DFT results

PBEsol+D3(BJ) run on rock-salt OZn (remark: doubtful) finished: harmonic average of the effective mass of holes over crystal directions = 0.746 m_e [experimental value: OZn (wurtzite, P63mc): hole mass 0.59 m_e]
r2SCAN run on AgCo4Cu [#38] finished: longitudinal wave velocity of the polycrystalline aggregate = 5.042 km s⁻¹, isotropic aggregate VS = 2.452 km s⁻¹, Debye characteristic temperature from elastic data = 357.3 K
r2SCAN run on NbO2 [#141] finished: near-Fermi-level density of states (DOS, window half-width ≈ 0.2 eV) = 0.238 states/eV per atom
PBEsol run on Mn2Mo3Ni3Pt2 [#123], ε_biax = +2% in the (110) plane, all other strains zero finished: near-Fermi-level density of states (DOS, window half-width ≈ 0.2 eV) = 0.860 states/eV per atom, electron spin polarization in an energy window around EF = -6.11 %, strain-induced change in total energy = 15.35 meV atom⁻¹, average in-plane stress (tensile positive) = 8.809 GPa